Q: What does rev-vdW-DF2 give for the reaction Ru(CO)<sub>4</sub>* → Ru(CO)<sub>3</sub>* + CO* on Al-terminated RuAl(100) precovered with 1.9 CH<sub>3</sub>CH(CH<sub>2</sub>)CH<sub>3</sub> per nm² (slab cell with a surface area of 1.07 nm²)?
A: The Ru-C distance in the transition state (breaking bond) is 2.64 Å, the magnitude of the transition state's imaginary frequency (rigid slab) is 37 cm-1, the net Bader charge on the adsorbate in the transition state is -2.53 e and the zero-point correction to the forward barrier is -0.02 eV.